Simulation summary

* tetragonal Zr₄TiIn₅ in P4/mmm, No. 123: PET-OMAD-S (machine-learned potential) Voigt–Reuss–Hill shear modulus 47.46 GPa, Hill Young's modulus EH 122.2 GPa, C11 150.4 GPa, C12 56.01 GPa, C13 77.73 GPa, C33 136.6 GPa
* Ni₄S, film with its surfaces parallel to the (001) planes, about 10 Å thick: r²SCAN density of states within about 0.2 eV of the Fermi energy 1.097 states/eV per atom
* Ta3W5 in Im-3m, Nb substituting for Ta, 1 in 12: r²SCAN substitution energy E_sub 0.1 eV
* WN in Pm-3m, (110) surface, 9.6 Å film: HSE06 density of states within about 0.2 eV of the Fermi energy 0.363 states/eV per atom
* Mo₄Te₅Se₂S, two-dimensional crystal: GW (G₀W₀@PBE) theoretical electronic band gap 1.9 eV
* monoclinic HfNb₂Si₂C₅ in Cm, No. 8, substitutional tantalum on the niobium site (site 2 of 2), 1 in 6: PBEsol a-axis length 5.663 Å, b lattice parameter 3.270 Å, lattice parameter c 13.99 Å, average distance from the impurity site to the 4 nearest atoms 2.065 Å, volumetric strain based on volume per atom -0.006 %
* tetragonal Tl₂SeCl₂Br₄ in I4/m, No. 87: PBEsol (remark: without LO-TO splitting) maximum zone-center phonon frequency (no LO-TO splitting) 264 cm^-1
* monoclinic Zr₂Ti₆Si₇Ge in Cm, No. 8, neutral silicon vacancy (site 2 of 5), 32-atom cell: r2SCAN+SOC density of states within about 0.4 eV of the Fermi energy 0.505 states/eV per atom
* RhNiAl2 in P4/mmm: LDA (remark: doubtful: the average over energy may be far from the value at the Fermi level itself, and can even change the other way) density of states within about 0.4 eV of the Fermi energy 0.485 states/eV per atom
* tetragonal CaTi₂Ir₂ in I4/mmm, No. 139, (1 0 0) slab, 8.4 Å film: HSE06 density of states within about 0.2 eV of the Fermi energy 0.638 states/eV per atom
* PdGa3Sn in P21/m, (010) surface, 5.8 Å film: r²SCAN mean nearest-neighbor separation 2.592 Å, film thickness t from the outermost nuclear positions 4.123 Å, separation of the closest pair of atoms 2.477 Å
* orthorhombic Sr₅BiAs₂ in Fmmm, No. 69, substitutional nickel on the arsenic site, 1 in 8: PBEsol density of states within about 0.4 eV of the Fermi energy 0.320 states/eV per atom, spin polarisation in the vicinity of the Fermi level 3.68 %, net magnetic moment of the simulation cell (spin only) 0.736 μ_B, largest local spin magnetic moment μ_spin 0.065 μ_B